Within HSE, the vacancy–fluorine complex (VGa–FN) in hexagonal gallium mononitride (charge +2, spin 3/2, about Cs symmetry, nucleus: F with 3 Ga at 2.09 to 2.14 Å, part of the defect, 3.56 Å from the atom with the most spin) (remark: a state with opposed spins is lower; the ground state is unsure; in a test radical the isotropic part was over 25% off the all-electron value) is found to have a principal fluorine-19 hyperfine coupling closest to zero of -1.71 MHz, a principal value of A(¹⁹F) with the second-largest magnitude of -2.17 MHz, a ¹⁹F principal hyperfine coupling constant (largest in magnitude) of 4.67 MHz and a core-polarisation correction to a_iso(¹⁹F) of -1.39 MHz.